Computed values

According to r²SCAN, a Si interstitial in orthorhombic HfSrO3 (Pnma) has a V(host + one Si atom) − V(host) of 18.9 Å3 and a change in total magnetic moment of the cell on adding one Si atom of 0.00 μ_B.
At the r²SCAN level, a Si interstitial in monoclinic RuAlO4 (P21/c) shows a V(host + one Si atom) − V(host) of 13.3 Å3 and a change in total magnetic moment of the cell on adding one Si atom of 0.00 μ_B.
According to r2SCAN+U, interstitial Si in Ba6La2Fe4O15 (Cc) (remark: with one Fe atom pushed out of its site) has a V(host + one Si atom) − V(host) of 25.5 Å3.